Calculated properties

Compound & Symmetry & System & Theory & Remark & Result \\
\hline
rhombohedral Na₂KSbCl₆ & R3, No. 146 & lead dopant on a sodium site (Pb_Na) (site 1 of 2), 1 in 8 & PBEsol & - & cell parameter a 7.289 angstrom; c 18.65 angstrom; mean dopant-site bond length (CN = 6) 2.924 angstrom; volume change per atom 1.696 % \\
Al₂InP₂As & - & film, in (100) orientation,, about 8 Å thick (on the ordered crystal's own axes), with Sb for the outermost As & r2SCAN & - & theoretical electronic band gap 0.9 eV \\
orthorhombic PdMn₂Sc₃Ge₃ & Amm2, No. 38 & (010) surface, 5.6 Å film & PBEsol & not the ground state & density of states within about 0.2 eV of the Fermi energy 0.903 states/eV per atom; degree of spin polarisation around EF -8.58 %; maximum local spin moment 3.213 μ_B \\
cubic SnTa₃ & Pm3̄n, No. 223 & iridium dopant on a tin site (Ir_Sn), 1 in 8 & r2SCAN+D3(BJ)-ATM+SOC & - & substitution energy -1.2 eV \\